Computed values

Crystal	System	Theory	Remark	Harmonic mean of the directional hole effective masses [mₑ]
CaCl2	sheet, +1.5% uniaxial strain in its plane, at right angles to a shortest lattice vector	LDA	doubtful	3.016